DFT results

| Formula | Symmetry | Case | Theory | Remark | Result |
|---|---|---|---|---|---|
| Sc2NiAl4Ge2 (101) | I4/mmm | 7.8 Å film | vdW-DF3-opt1 | doubtful | density of states within about 0.2 eV of the Fermi level 0.467 states/eV per atom |
| La5IrGa2 | Pbam | (100) surface, 15.8 Å film | DFT (r2SCAN) | - | density of states within about 0.2 eV of the Fermi level 0.986 states/eV per atom |
| PtSeTe | P2_1/m | - | HSE12 | - | density of states within about 0.2 eV of the Fermi level 0.213 states/eV per atom |
| NpPd2Si2 | I4/mmm | (100) surface, 4.0 Å film | PBEsol+SOC | not the ground state | density of states within about 0.2 eV of the Fermi level 1.489 states/eV per atom |
| La2Rh2Pd (100) | P4/mbm | 7.4 Å film | r2SCAN+SOC | - | density of states within about 0.2 eV of the Fermi level 0.324 states/eV per atom |
| Rh2In9 | P21/c | (001) surface, 4.8 Å film | DFT-PBEsol | - | density of states within about 0.2 eV of the Fermi level 0.598 states/eV per atom |
| rock salt CeSb (001) | - | 6.3 Å film | DFT-PBEsol | - | density of states within about 0.2 eV of the Fermi level 4.322 states/eV per atom; spin polarisation near the Fermi level 93.44 %; largest spin moment on one atom 0.859 μB |
| Ti4Ag3 (110) | I4/mmm | 8.1 Å film | DFT (r2SCAN) | - | density of states within about 0.2 eV of the Fermi level 1.260 states/eV per atom |
| HfTa4Si3 (101) | I4/mcm | 11.3 Å film | DFT-PBEsol | - | density of states within about 0.2 eV of the Fermi level 0.673 states/eV per atom |
| La6GaSb2 | - | (10-10) film, about 15 Å thick (on the ordered crystal's own axes), with Lu for the outermost La | DFT (r2SCAN) | - | density of states within about 0.2 eV of the Fermi level 1.247 states/eV per atom |
| MoNiB2 (010) | P2_1/m | 12.1 Å film | DFT (LDA) | - | density of states within about 0.2 eV of the Fermi level 0.390 states/eV per atom |
| BaCuSi (11-20) | P-6m2 | 12.3 Å film | DFT-PBEsol | - | density of states within about 0.2 eV of the Fermi level 0.848 states/eV per atom |